[DD-PBE0 + transition-state theory with r2SCAN prefactors] oxygen vacancy in amorphous In–Ga–Zn–O (In:Ga:Zn = 3:1:1), 168-atom model no. 7 (remark: a learned potential made the glass; not checked against measurements; the highest saddle's energy is only estimated; corrected for the glass's own relaxation): activation energy Ea for diffusion of the defect with charge +2 between 100 and 400 °C = 0.82 eV, Arrhenius pre-exponential of the diffusivity as log10(D0 in cm²/s), q = +2, T = 100–400 °C = -2.0
[HISS + transition-state theory with r2SCAN prefactors] H_i in low-density a-InGaZnO4 (ρ = 5.24 g/cm³), 168-atom model no. 5 (remark: a learned potential made the glass; the activation energy is too high, to judge by measurements): activation energy Ea for diffusion of the defect with charge +1 between 100 and 400 °C = 1.34 eV, Arrhenius pre-exponential of the diffusivity as log10(D0 in cm²/s), q = +1, T = 100–400 °C = -0.8
[HISS + transition-state theory with r2SCAN prefactors] oxygen vacancy in amorphous In–Ga–Zn–O (In:Ga:Zn = 1:1:2), 162-atom model no. 1 (remark: a learned potential made the glass; not checked against measurements; corrected for the glass's own relaxation): activation energy Ea for diffusion of the defect with charge +2 between 100 and 400 °C = 1.49 eV, Arrhenius pre-exponential of the diffusivity as log10(D0 in cm²/s), q = +2, T = 100–400 °C = 0.2
[HSE06 + transition-state theory with r2SCAN prefactors] V_O in a-Ga-Zn-O (Ga:Zn = 1:5), 150-atom model no. 6 (remark: a learned potential made the glass; not checked against measurements; corrected for the glass's own relaxation): activation energy Ea for diffusion of the defect with charge +2 between 100 and 400 °C = 1.27 eV, Arrhenius pre-exponential of the diffusivity as log10(D0 in cm²/s), q = +2, T = 100–400 °C = -1.6